the reaction Ru(acac)3* → Ru(CH3C(O)CHC(CH2)O)(acac)2* + H* on Ru(0001) precovered with 0.6 acac per nm², 1.59 nm² cell, acac: acetylacetonate; harmonic transition-state theory on rev-vdW-DF2 (remark: this method missed its lab check on clean surfaces' barriers; any barrier to entering the layer is left out; may be too fast, as any rise to the separated fragments isn't counted); common logarithm of the reaction probability per surface collision from the gas phase at 300 °C, layer blocking not included: 0.0
*MoF6 → *MoF5 + *F on Mo(110) predosed with fluorine to 7.1 atoms nm⁻², periodic surface cell of 1.12 square nanometres; harmonic transition-state theory on RPBE//rev-vdW-DF2 (remark: the layer rearranges into a higher form than its reference, and a lower one may exist; no saddle, as the path falls straight to the products; further bonds break past the saddle); common logarithm of the reaction probability per surface collision from the gas phase at 300 °C, layer blocking not included: -6.0
reaction Rh(C2H4)2(Cp)* → Rh(cyclo[CCHCHCHCH])(C2H4)2* + H* on Rh(111) precovered with 5.1 H per nm², periodic surface cell of 1.57 square nanometres; harmonic transition-state theory on rev-vdW-DF2 (remark: this method missed its lab check on clean surfaces' barriers; any barrier to entering the layer is left out; may be too fast, as any rise to the separated fragments isn't counted); common logarithm of the reaction probability per surface collision from the gas phase at 300 °C, layer blocking not included: 0.0